First-principles data

VZnGa (P4/nmm, tetragonal) was studied in DFT-r2SCAN, where its perceptual lightness L* equals 82, its a* (CIELAB colour) equals 0.00, its b* value equals -4 and its CIELAB chroma C* equals 4. Within r2SCAN+rVV10, Ca3Sb4 (Cmcm) is found to have a perceptual lightness L* of 77, an a* (CIELAB colour) of 0.00, a b* value of 0.00 and a CIELAB chroma C* of 0.00. Ca<sub>6</sub>Ni<sub>2</sub>Sn (Immm, orthorhombic) was studied in DFT-r2SCAN, where its perceptual lightness L* equals 75, its a* (CIELAB colour) equals 2, its b* value equals -3 and its CIELAB chroma C* equals 4. Within DFT-r2SCAN, BaMg<sub>2</sub>PtAg (I4mm, tetragonal) is found to have a perceptual lightness L* of 84, an a* (CIELAB colour) of 0.00, a b* value of 10 and a CIELAB chroma C* of 10.